Simulation summary

crystal & case & theory & remark & result \\
\hline
freestanding ZrO2 membrane with (110) faces and 8 cation layers, derived from the monoclinic P21/c polymorph & bare 2×1 slab & PBEsol on r2SCAN+rVV10 geometries & not checked against measurements & E_surf (mean of both faces) 1.4 J/m²; E − E(bulk monoclinic P21/c) 412.6 meV per cation; abs. face-to-face vacuum-level offset 0.00 eV \\
a free-standing (001) film of 12 cation layers cut from polar orthorhombic (Pca21) Hf0.5Zr0.5O2 & polar axis c, Hf and Zr in alternate planes, with 2 H2O taken up on each face and 1 × (H⁺ taken off on the positive face and H⁺ added on the negative face) per 26 Å² cell & PBEsol on r2SCAN+rVV10 geometries & not checked against measurements & E_surf (mean of both faces, relative to the crystal and free H2O at 0 K) -0.3 J/m²; energy above the monoclinic bulk (space group P21/c), with H2O referenced to the free molecule at 0 K 16.1 meV per cation; energy of the uncleaved crystal above the bulk monoclinic phase (space group P21/c) 55.8 meV per cation \\
a free-standing (101) film of 5 cation layers cut from tetragonal (P42/nmc) HfO2 & indexed on a 3.6 × 3.6 × 5.2 Å cell, with 6 H2O taken up on each face per 45 Å² cell & LDA on r2SCAN+rVV10 geometries & the same calculation in r2SCAN+rVV10 missed its lab check & E_surf (mean of both faces, relative to the crystal and free H2O at 0 K) -1.5 J/m²; adsorption energy per H2O relative to the bare film (negative if favorable) -1.372 eV \\